At the r2SCAN+U level, monoclinic tungsten trioxide [P2₁/c, no. 14] shows a theoretical E_g (direct) of 2.20 eV. Experiment gives it a smallest direct gap of 3.5 eV (direct optical gap, photoelectrochemical). At the r2SCAN level, Co5Ga3 [Cmmm] shows a net magnetization of 0.8 μ_B/atom. At the r2SCAN level, the (112) surface of LaAlSi [I41md] shows a r2SCAN E_ads(H₂, molecular) of -0.15 eV. According to HSE06, Ca₂NbO₄F [Pnma, no. 62] has a theoretical electronic band gap of 5.1 eV. At the r2SCAN+rVV10 level, BaCaY₂F₁₀ [Cc, no. 9] shows a net magnetization of 0.0 μ_B/atom. At the derived from HSE06, and from the study of doping limits (r2SCAN, against HSE06's band edges) level, Ag₂CdSiS₄ [Pc, no. 7] shows a width of the Fermi-level window between the doping limits of 1.21 eV. At the r2SCAN level, SrSn₃F₁₂ [P2₁, no. 4] shows a shear modulus μ of 13 GPa and a Young modulus of 31 GPa. According to r2SCAN, Tl2SbF7 [P-1] has a compression modulus of 14 GPa. At the r2SCAN+rVV10 level, Lu2Pd [I4/mmm] shows a mean atomic volume of 23 Å³/atom. At the r2SCAN level, a neutral oxygen vacancy in Cu₂Ni₂VW₃O₁₆ [P2, no. 3] (O-rich) shows a defect formation energy of 0.6 eV. At the r2SCAN+rVV10 level, KCuZrS₃ [Cmcm, no. 63] shows a formation energy per atom of -1.5 eV per atom. According to r2SCAN, against HSE06's band edges, a lithium interstitial defect in rhombohedral lanthanum aluminate has a defect donor level below the conduction band edge of 0.44 eV and a trap depth of the deepest defect level, relative to the nearest band edge of 0.44 eV. At the HSE06 level, RbSr3Cu11AuO16 [Cm] shows a theoretical electronic band gap of 2.3 eV. At the HSE06 level, Sr₂TeF₂ [I4/mmm, no. 139] shows a theoretical E_g (direct) of 3.47 eV and a theoretical electronic band gap E_g with SOC included of 3.09 eV. According to r2SCAN, the Hf₃Ti₃C₅O (101̄) surface [Cm, no. 8] has a surface formation energy of 1.7 J m-2. At the r2SCAN level, YSnF7 [P21] shows an interband spacing to the next-higher band at the electron band edge of 0.97 eV, a smallest separation ΔE_min to the next band for near-edge hole states of 0.00 eV, an effective hole mass m_h* along the direction of smallest mass of 8.73 m0, an energy separation between the VBM and the opposite-spin valence band edge of 0.00 eV and an energy separation between the highest and second-highest valence bands at the VBM k-point of 0.12 eV.